Calculated properties

| Compound | Space group | Case | Functional | Remark | Result |
|---|---|---|---|---|---|
| monoclinic HfO2 | P21/c | vanadium (V, which isn't a vacancy) on Hf's site, charge +2, spin 1/2, about C1 symmetry, nucleus: V with 6 O at 1.73 to 2.25 Å, part of the defect, 2.85 Å from the atom with the most spin | DD-PBE0 on HSE06 geometries | a lower, rearranged state exists | Voronoi spin population of the atom -0.019 electrons |
| 4H-SiC | P63mc | Mg on Si's site next to Sc on Si's site, 4H polytype, charge -1, spin 1, on the hexagonal site of Si and the quasi-cubic site of Si, about C1 symmetry, nucleus: Sc with 4 C at 2.10 to 2.18 Å, part of the defect, 2.1 Å from the atom with the most spin | DFT-HSE06 | the ground state is unsure | Voronoi spin population of the atom 0.083 electrons; s-orbital spin population in the atom's PAW sphere 0.004 electrons; p-orbital spin population in the atom's PAW sphere 0.026 electrons; Nd↑ − Nd↓ in the atom's PAW sphere 0.082 electrons |
| diamond cubic silicon | #227 | Se_{Si}–Sb_{Si} pair, charge 0, spin 1/2, about C3v symmetry, nucleus: Se with 3 Si at 2.42 Å, part of the defect, 2.42 Å from the atom with the most spin | r2SCAN on HSE06 geometries | probably depends on the cell's size | Voronoi spin population of the atom 0.022 electrons |